Formula	Symmetry	Functional	Result
HfBeCu2Te4	P-42m	HSE06 hybrid DFT	calculated minimum direct energy gap 2.27 eV
Tl2TeBr6	P4/mnc	r²SCAN+rVV10	magnetization M 0.00 μ_B/atom